Computed values

formula & symmetry & case & method & remark & result \\
\hline
wurtzite AlN & P6₃mc & S at the N position paired with Zr at the Al position, 0 charge state, spin-1, near-C_3v symmetry & PBEsol on HSE06 geometries & - & net spin on all the Al atoms 0.49 electrons; net spin on all the N atoms 0.43 electrons; net spin on all the S atoms 0.15 electrons; net spin on all the Zr atoms 0.93 electrons \\
amorphous In-Ga oxide (In:Ga = 2:1) & - & In atom (neighbours O at 2.08, 2.19, 2.22, 2.23, 2.25 and 2.61 Å; nearest metal Ga at 3.09 Å; 3.42 Å from the defect) at an O vacancy with one H 2.7 Å away (charge 0; as H on metal; the missing O was bonded to 2 In and 2 Ga; the metals nearest to the vacant site are In at 1.9 Å, Ga at 2.1 Å, In at 2.2 Å, Ga at 2.5 Å and Ga at 3.6 Å) & LAK on r²SCAN geometries & a learned potential made the glass; this form is never the stable one in HSE06 & net s spin on the atom (in its PAW sphere) 0.002 electrons; net p spin on the atom (in its PAW sphere) 0.002 electrons; net d spin on the atom (in its PAW sphere) 0.000 electrons \\
orthorhombic GeSe & - & N interstitial & r²SCAN+rVV10 with HSE06 band edges & a lower state may be missing & zero phonon line (hole capture at charge -3) 1.07 eV \\
hydroxyl-terminated monoclinic HfO₂(1̄11) with 2.3 terminal and 2.3 bridged OH per nm² & - & band of the symmetric Hf-O stretch of OH bonded to two Hf (mixed with the bend of OH bonded to two Hf; one mode per cell) at the reacting site after the step OH* + MeSO3H → O3SMe* + H2O, cell covering 1.3 square nanometres & rev-vdW-DF2 & not checked against measurements; the product may have lower forms; less sure, as it couples to atoms that were held & infrared intensity (per cell, field normal to the surface) 9.8 km/mol \\